DFT results

Compound; Symmetry; Theory; Remark; Enthalpy of formation [eV atom⁻¹]
NbSe; P4/nmm; LDA; doubtful: it relaxed to a cell whose proportions differ from the given one's by over 8%; -0.64